{"compound": "AlB2-type VB2", "system": "(10-10) face, outermost layer half a layer of V, subsurface B", "method": "r2SCAN meta-GGA", "azimuthally averaged tensile surface stress [N/m]": 2.6}
{"compound": "monoclinic La5B2N6", "space_group": "C2/m", "system": "(311) face, outermost layer LaB, subsurface N", "method": "r2SCAN meta-GGA", "azimuthally averaged tensile surface stress [N/m]": 1.1}
{"compound": "orthorhombic EuNiGe2", "space_group": "Cmcm", "system": "(001) face, outermost layer EuNiGe2, subsurface EuNiGe2", "method": "r2SCAN meta-GGA", "azimuthally averaged tensile surface stress [N/m]": 2.2}
{"compound": "orthorhombic LaCuZn2", "space_group": "Cmcm", "system": "(010) face, outermost layer La, subsurface 2 Zn", "method": "r2SCAN meta-GGA", "azimuthally averaged tensile surface stress [N/m]": 1.4}
{"compound": "orthorhombic Yb3Pd2Ga9", "space_group": "Immm", "system": "(001) face, outermost layer Yb, subsurface 2 Ga", "method": "r2SCAN meta-GGA", "azimuthally averaged tensile surface stress [N/m]": 1.0}
{"compound": "G-phase Ta6Co16Si7", "system": "(100) face, outermost layer half a layer of Si, subsurface Ta", "method": "r2SCAN meta-GGA", "azimuthally averaged tensile surface stress [N/m]": 2.2}
{"compound": "tetragonal YPd5As", "space_group": "P4/mmm", "system": "(100) face, outermost layer half a layer of YPd2, subsurface Pd3As", "method": "r2SCAN meta-GGA", "azimuthally averaged tensile surface stress [N/m]": 1.1}
{"compound": "orthorhombic VCr2C2", "space_group": "Cmcm", "system": "(130) face, outermost layer V, subsurface C", "method": "r2SCAN meta-GGA", "azimuthally averaged tensile surface stress [N/m]": 3.0}
{"compound": "triclinic Nb2S9", "space_group": "P-1", "system": "(1-10) face, outermost layer S, subsurface S and 2 S", "method": "r²SCAN+rVV10", "azimuthally averaged tensile surface stress [N/m]": 0.1}
{"compound": "monoclinic Cr5Se8", "space_group": "C2/m", "system": "(100) face, outermost layer half a layer of Cr, subsurface Se", "method": "r2SCAN meta-GGA", "azimuthally averaged tensile surface stress [N/m]": 0.0}
{"compound": "tetragonal W2Ga5", "space_group": "P4/mbm", "system": "(201) face, outermost layer half a layer of Ga, subsurface WGa", "method": "r2SCAN meta-GGA", "azimuthally averaged tensile surface stress [N/m]": 3.1}
{"compound": "hexagonal Ni2Ge", "space_group": "P6_3/mmc", "system": "(0001) face, outermost layer half a layer of Ni, subsurface NiGe", "method": "r2SCAN meta-GGA", "azimuthally averaged tensile surface stress [N/m]": 2.3}
{"compound": "delafossite CoPdO2", "system": "(01-12) face, outermost layer O, subsurface CoPd", "method": "r²SCAN+U", "azimuthally averaged tensile surface stress [N/m]": 1.1}
{"compound": "orthorhombic GeTe", "space_group": "Pnma", "system": "(001) face, outermost layer Ge, subsurface 2 Te", "method": "r²SCAN+rVV10", "azimuthally averaged tensile surface stress [N/m]": 0.5}
{"compound": "hexagonal La4MnOS6", "space_group": "P6_3mc", "system": "(10-10) face, outermost layer half a layer of Mn, subsurface S", "method": "r2SCAN meta-GGA", "azimuthally averaged tensile surface stress [N/m]": 0.2}
{"compound": "Tb2RuB6", "space_group": "Pbam", "system": "(041) surface, ending in B over 2 B", "method": "r2SCAN meta-GGA", "azimuthally averaged tensile surface stress [N/m]": 2.8}